Calculated properties

Task: estimate the r2SCAN result for PtRh3Sc4 [#166].
Answer: heat of formation -1.1 eV/atom

Q: What does r2SCAN+rVV10 give for LaPbCsO3 [#11]?
A: The heat of formation is -2.3 eV/atom.